* AgBC4N4 (P-43m): DFT (PBEsol) (remark: without LO-TO splitting) highest zone-center phonon frequency 2269 cm-1
* AuSbAs2 (I-42d): DFT (PBEsol) (remark: without LO-TO splitting) highest zone-center phonon frequency 209 cm-1
* MoPtTe4 (P-3m1): r2SCAN+rVV10 (remark: without LO-TO splitting) highest zone-center phonon frequency 179 cm-1
* Ti2WMoS2Se6 (Pmm2), -2% biaxial strain in the (010) plane: rVV10 (remark: without LO-TO splitting) highest zone-center phonon frequency 368 cm-1
* MgBeGe2P4 (I-4): r2SCAN meta-GGA (remark: without LO-TO splitting) highest zone-center phonon frequency 521 cm-1
* PtIn2 (Fm-3m), +1.5% shear strain between [110] and [001]: N12 (remark: without LO-TO splitting) highest zone-center phonon frequency 140 cm-1
* BaSrMg (Imma): PET-MAD-S 1.6 (machine-learned potential) (remark: without LO-TO splitting) highest zone-center phonon frequency 170 cm-1
* Ga7NAs6 (R3m): PET-OMat-S (machine-learned potential) (remark: without LO-TO splitting) highest zone-center phonon frequency 550 cm-1
* Mg2La2Li2Si3Ge (C2): PET-MAD-S 1.6 (machine-learned potential) (remark: without LO-TO splitting) highest zone-center phonon frequency 396 cm-1
* Si3Ge2Sn (I-4m2), at 1 GPa: DFT (PBEsol) (remark: without LO-TO splitting) highest zone-center phonon frequency 457 cm-1
* potassium hexafluoroaurate (R-3): r2SCAN+D3(BJ)-ATM (remark: without LO-TO splitting) highest zone-center phonon frequency 625 cm-1
* MgHg3Te4 (P-43m): DFT (PBEsol) (remark: without LO-TO splitting) highest zone-center phonon frequency 241 cm-1
* SrHg2Si2 (I4/mmm): rev-vdW-DF2 (remark: without LO-TO splitting) highest zone-center phonon frequency 205 cm-1
* In5As3Sb2 (I-4m2): DFT (PBEsol) (remark: without LO-TO splitting) highest zone-center phonon frequency 208 cm-1
* LiCuAl2S4 (I-4): optB88-vdW (remark: without LO-TO splitting) highest zone-center phonon frequency 427 cm-1
* WPtCu (P-6m2): PET-OMAD-S (machine-learned potential) (remark: without LO-TO splitting) highest zone-center phonon frequency 266 cm-1